Compound	Space group	Case	Functional	Remark	Conduction-band effective mass [m_e]
WSTe	R3m	sheet, 1 layer	MGGAC	doubtful	0.48